Calculated properties

Crystal	Space group	System	Theory	Remark	Result
In3GaAs3Bi	Amm2	-	r²SCAN+D4	-	volume 29 Å³ per atom
anti-Ruddlesden–Popper Ca4As2O	I4/mmm	[001] axis strained uniaxially by +2%	MACE-MPA-0 (machine-learned potential)	without LO-TO splitting	highest zone-center phonon 407 cm⁻¹